Calculated properties

compound, case, method, remark, result
gaseous GeCl(NH3), name: amminechlorogermanium, ωB97M-V//ωB97X-D3(BJ), not checked against measurements, adiabatic electron affinity (the anion is in loosely held pieces) 0.73 eV
gaseous PH(SH), name: hydrido(sulfanyl)phosphorus, ωB97M-V//ωB97X-D3(BJ), not checked against measurements, adiabatic electron affinity 1.33 eV
gaseous HBr, name: hydrogen bromide, ωB97M-V//ωB97X-D3(BJ), not checked against measurements; the ion is at best metastable, adiabatic electron affinity (the anion is in loosely held pieces) -0.22 eV
gaseous nBuSH, name: 1-butanethiol, CCSD(T)//ωB97X-D3(BJ), not checked against measurements; the ion is at best metastable, adiabatic electron affinity (the anion is in loosely held pieces) -0.59 eV; anion vertical detachment energy (the anion is in loosely held pieces) 2.50 eV
gaseous BCl3(NH3), name: amminetrichloroboron, CCSD(T)//ωB97X-D3(BJ), not checked against measurements; the ion is at best metastable; a dipole-bound anion wouldn't show in this basis, adiabatic electron affinity (the anion is in loosely held pieces) -0.24 eV
gaseous GaMe2Et, name: ethyldimethylgallium, B2GP-PLYP-D3(BJ)//ωB97X-D3(BJ), not checked against measurements; the ion is at best metastable, adiabatic electron affinity -0.16 eV; anion vertical detachment energy 0.61 eV
gaseous BMe2(NSi2H6), name: (disilylamino)dimethylborane, ωB97M-V//ωB97X-D3(BJ), not checked against measurements; the ion is at best metastable, adiabatic electron affinity -0.86 eV; anion vertical detachment energy 0.67 eV
gaseous Mo(MeCp)(CO)2(NO), name: dicarbonyl(methylcyclopentadienyl)(nitrosyl)molybdenum, B2GP-PLYP-D3(BJ)//ωB97X-D3(BJ), not checked against measurements; spin-contaminated, adiabatic electron affinity 0.22 eV; anion vertical detachment energy 1.01 eV
gaseous CF3CH2, "name: 2,2,2-trifluoroethyl radical", CCSD(T)//ωB97X-D3(BJ), -, adiabatic electron affinity 1.42 eV
gaseous HNCO, name: isocyanic acid, ωB97M-V//ωB97X-D3(BJ), the ion is at best metastable, adiabatic electron affinity -0.52 eV
gaseous TiCl(OtBu), name: (tert-butoxo)chlorotitanium, ωB97M-V//ωB97X-D3(BJ), not checked against measurements, adiabatic electron affinity 0.99 eV
gaseous InMe3(NH3), name: amminetrimethylindium, ωB97M-V//ωB97X-D3(BJ), not checked against measurements; the ion is at best metastable; a dipole-bound anion wouldn't show in this basis, adiabatic electron affinity (the anion is in loosely held pieces) -0.23 eV
gaseous AlHEt2, name: diethylhydridoaluminium, PBE0-D3(BJ)//ωB97X-D3(BJ), not checked against measurements; the ion is at best metastable, adiabatic electron affinity 0.20 eV; anion vertical detachment energy 0.87 eV
gaseous TiBr2, name: titanium dibromide, ωB97M-V//ωB97X-D3(BJ), not checked against measurements; a ground state's spin is unsure, adiabatic electron affinity 1.41 eV; anion vertical detachment energy 1.58 eV
gaseous TeHF, name: fluorohydridotellurium, r2SCAN-D4//ωB97X-D3(BJ), this method's mean absolute error is over its lab check's limit, adiabatic electron affinity 1.33 eV
gaseous HOBB(OH)2, -, ωB97M-V//ωB97X-D3(BJ), not checked against measurements; a ground state's spin is unsure, adiabatic electron affinity 0.13 eV